| Formula | Symmetry | Case | Method | Result |
|---|---|---|---|---|
| NiCu₂Sn₄ | C2/m | +1% axial strain in the [001] direction | r2SCAN meta-GGA | distance from Ni to its farthest first-shell neighbor 2.817 Å; avg. transverse strain ε_T -0.339 % |
| orthorhombic NiGe | Pnma | -1% equibiaxial strain in (001) | r2SCAN meta-GGA | distance from Ni to its farthest first-shell neighbor 2.863 Å; strain component in the direction normal to (001) 1.242 % |
| Y2Ni2Ga | Immm | -0.75% biaxial strain in the (001) plane | r2SCAN meta-GGA | distance from Ni to its farthest first-shell neighbor 2.934 Å; strain component in the direction normal to (001) 0.924 % |
| B31 NiSi | - | -3% axial strain in the [001] direction | r2SCAN meta-GGA | distance from Ni to its farthest first-shell neighbor 2.651 Å; avg. transverse strain ε_T 0.928 % |